Calculated properties

According to r²SCAN, hafnium titanate (HfTiO4) [No. 18] has a D_calc of 7.15 g/cm³, an energy above the convex hull of competing phases of 44 meV per atom and an atomization energy per atom of 7.25 eV atom⁻¹. As measured, HfTiO4 (Pbcn) has a density of 7.21 g/cm³. According to r²SCAN, Sc4Ni3Si [No. 25] has a D_calc of 4.72 g/cm³, an energy above the convex hull of competing phases of 53 meV per atom, an atomization energy per atom of 4.89 eV atom⁻¹ and a N(EF) of 0.89 per eV per atom. At the r2SCAN+U level, Bi3CuO6 [No. 10] shows a D_calc of 8.95 g/cm³ and an energy above the convex hull of competing phases of 85 meV per atom. According to r2SCAN+rVV10, LaPd5Sb [No. 148] has a D_calc of 10.25 g/cm³, an energy above the convex hull of competing phases of 20 meV per atom, an atomization energy per atom of 4.86 eV atom⁻¹ and a N(EF) of 0.31 per eV per atom. At the r2SCAN+U level, orthorhombic neodymium ferrite shows a D_calc of 6.90 g/cm³ and an energy above the convex hull of competing phases of -37 meV per atom. Experiment gives NdFeO3 (Pnma) a density of 6.97 g/cm³ (orthorhombic perovskite, X-ray density). According to r2SCAN+rVV10, matlockite-type barium bromide fluoride [No. 129] has a D_calc of 5.25 g/cm³, an energy above the convex hull of competing phases of -70 meV per atom and an atomization energy per atom of 5.01 eV atom⁻¹. Measurements on it find a density of 4.96 g/cm³ (291 K). At the r²SCAN level, MgTi5N6 [C2/m] shows a D_calc of 5.07 g/cm³, an energy above the convex hull of competing phases of -8 meV per atom, an atomization energy per atom of 6.32 eV atom⁻¹ and a N(EF) of 0.34 per eV per atom. At the r2SCAN+U level, βII-lithium iron orthosilicate shows a D_calc of 3.27 g/cm³ and an energy above the convex hull of competing phases of -24 meV per atom. According to r²SCAN, MnIr [No. 187] has a D_calc of 14.73 g/cm³, an energy above the convex hull of competing phases of 114 meV per atom, an atomization energy per atom of 5.53 eV atom⁻¹ and a N(EF) of 0.48 per eV per atom. According to r2SCAN+rVV10, TlYSe2 [No. 166] has a D_calc of 6.56 g/cm³, an energy above the convex hull of competing phases of -57 meV per atom and an atomization energy per atom of 4.63 eV atom⁻¹. Measurements on TlYSe2 (monoclinic) find a density of 6.34 g/cm³ (X-ray). According to r2SCAN+rVV10, YBi2Cu2O4Se2 [No. 139] has a D_calc of 7.78 g/cm³, an energy above the convex hull of competing phases of -61 meV per atom, an atomization energy per atom of 4.69 eV atom⁻¹ and a N(EF) of 0.20 per eV per atom. At the r2SCAN+rVV10 level, chalcopyrite BeSnAs2 [No. 122] shows a D_calc of 5.24 g/cm³, an energy above the convex hull of competing phases of -77 meV per atom and an atomization energy per atom of 3.62 eV atom⁻¹.